We ran DD-PBE0 on HSE06 geometries on Fe on Ga's site in wurtzite GaN (P63mc) (charge -1, spin 2, about Cs symmetry) and found that its total net spin on iron atoms is 3.60 electrons, its total net spin on gallium atoms is 0.08 electrons and its total net spin on nitrogen atoms is 0.32 electrons. We ran PBEsol on HSE06 geometries on an iron-for-titanium substitution in anatase TiO2 (charge state -2, spin state S = 2, symmetry close to D2d) and found that its total net spin on iron atoms is 3.77 electrons, its total net spin on oxygen atoms is 0.56 electrons and its total net spin on titanium atoms is -0.33 electrons. We ran HSE06 hybrid DFT on the complex formed by iron in an interstitial position and a substitutional germanium atom in Si-I (charge state +1, total spin 3/2, point group approx. Cs) and found that its total net spin on iron atoms is 2.77 electrons, its total net spin on germanium atoms is -0.02 electrons and its total net spin on silicon atoms is 0.24 electrons.